First-principles data

Compound	Symmetry	Theory	Result
tetragonal SrC2	I4/mmm	PBEsol	static dielectric constant 9.8
Pb3HfTi2O9	P4/mmm	PBEsol	density 9.063 g/cm³; mean distance to the nearest neighbour 2.127 Å; lattice constant a 4.003 Å; lattice constant c 11.89 Å; mean distance from the Hf site to its 6 nearest neighbours 2.031 Å